{"formula": "rhombohedral NaPaO₃", "sg": "R3̄, no. 148", "xc": "DFT (r2SCAN)", "magnetization M [μ_B/atom]": 0.00}
{"formula": "La3Ni13B2", "sg": "P6/mmm", "xc": "DFT (r2SCAN)", "remark": "the magnetic order is undecided", "magnetization M [μ_B/atom]": 0.00}
{"formula": "B2 MnNi", "xc": "DFT (r2SCAN)", "magnetization M [μ_B/atom]": 2.40}
{"formula": "tetragonal Ba₁₂HfO₈(O₂)₆", "sg": "I4/mmm, no. 139", "xc": "DFT (r2SCAN)", "magnetization M [μ_B/atom]": 0.00}
{"formula": "NbTe2I2", "sg": "P-1", "xc": "r²SCAN+rVV10", "magnetization M [μ_B/atom]": 0.00}
{"formula": "V3Ni2Si", "sg": "Fd-3m", "xc": "DFT-PBEsol", "magnetization M [μ_B/atom]": 0.00}
{"formula": "rhombohedral Cs₆Pt₅", "sg": "R3̄, no. 148", "xc": "DFT (r2SCAN)", "magnetization M [μ_B/atom]": 0.00}
{"formula": "triclinic NbSb₃₁O₄₈", "sg": "P1, no. 1", "xc": "r²SCANh", "magnetization M [μ_B/atom]": 0.00}
{"formula": "monoclinic LaAgTe₂", "sg": "P2₁/c, no. 14", "xc": "r²SCAN+rVV10", "magnetization M [μ_B/atom]": 0.00}
{"formula": "tetragonal NaTi₃Ru₃AlTe", "sg": "I4̄m2, no. 119", "xc": "DFT-PBEsol", "magnetization M [μ_B/atom]": 0.00}
{"formula": "cubic ZrW₂", "sg": "Fd3̄m, no. 227", "xc": "DFT (r2SCAN)", "magnetization M [μ_B/atom]": 0.00}
{"formula": "tetragonal NaPt", "sg": "P4/mmm, no. 123", "xc": "DFT (r2SCAN)", "magnetization M [μ_B/atom]": 0.00}
{"formula": "cubic Fe₃Co₄Si", "sg": "Im3̄m, no. 229", "xc": "DFT (r2SCAN)", "magnetization M [μ_B/atom]": 1.95}
{"formula": "trigonal Ce₂ZrN₃", "sg": "P3̄m1, no. 164", "xc": "DFT (r2SCAN)", "remark": "the magnetic order is undecided", "magnetization M [μ_B/atom]": 0.00}
{"formula": "triclinic Na₂Mo₃Te₄", "sg": "P1̄, no. 2", "xc": "DFT (r2SCAN)", "magnetization M [μ_B/atom]": 0.00}
{"formula": "Ba2Bi2O5", "sg": "P21/c", "xc": "r²SCAN+rVV10", "magnetization M [μ_B/atom]": 0.00}
{"formula": "hexagonal CsScSe₂", "sg": "P6₃/mmc, no. 194", "xc": "hybrid DFT (HSE06)", "magnetization M [μ_B/atom]": 0.00}
{"formula": "monoclinic Ag₁₅Pd₂Ir₁₅S₃₂", "sg": "P2/m, no. 10", "xc": "DFT (r2SCAN)", "magnetization M [μ_B/atom]": 0.00}
{"formula": "monoclinic Ti₄C₃N", "sg": "C2/m, no. 12", "xc": "DFT (r2SCAN)", "magnetization M [μ_B/atom]": 0.00}
{"formula": "monoclinic Ta₂O₅", "sg": "C2/m, no. 12", "xc": "DFT-PBEsol", "magnetization M [μ_B/atom]": 0.00}
{"formula": "orthorhombic Ti₇Tl₂Ga₂B₈", "sg": "Pmn2₁, no. 31", "xc": "DFT (r2SCAN)", "magnetization M [μ_B/atom]": 0.00}
{"formula": "monoclinic GeIrO₄", "sg": "P2/m, no. 10", "xc": "DFT (r2SCAN)", "magnetization M [μ_B/atom]": 0.00}
{"formula": "monoclinic Hg₃Te₂Se", "sg": "C2, no. 5", "xc": "r²SCANh", "magnetization M [μ_B/atom]": 0.00}
{"formula": "CuCdScS3", "sg": "R3m", "xc": "DFT (r2SCAN)", "magnetization M [μ_B/atom]": 0.00}